First-principles data

Ru at the Σ3 (111)[1-10] symmetric tilt grain boundary in bcc Mo, 1.45 solute atoms per nm²
functional: DFT (PBEsol)
remark: the same calculation in r2SCAN missed its lab check
ΔE_seg of the lowest-energy segregation site vs. the most stable bulk Mo site (negative = favourable): -1.12 eV